First-principles data

Pd3Ag2CuSn2 (space group Pmm2), As substituting for Sn (site 1 of 2), 25% As
functional: optB88-vdW
near-Fermi-level density of states (DOS, window half-width ≈ 0.4 eV): 0.409 states/eV per atom

SnGe$_2$SSe$_2$ (11-20) (space group P3m1), 4.0 Å thick film
functional: DFT (PBEsol)
average distance from each atom to its closest neighbor: 2.527 angstrom
film thickness measured between the outermost atomic centers: 2.220 angstrom
shortest interatomic distance: 2.424 angstrom